{"formula": "clean wz-ZnO(10-10) surface", "case": "surface Zn atom (bonded to H and 2 O; 0.3 Å above the adsorbate-free surface's top heavy atom) beside reacted Si2H6 (split into H4Si2 (on O and Zn) and 2 × H (on Zn)), coverage 0.75 per nm²", "xc": "PBEsol ΔSCF on r²SCAN+rVV10 geometries", "remark": "its lab check passed, but had no case like this; other products may be lower", "Zn 2p3/2 binding energy shift relative to the substrate peak [eV]": 0.47}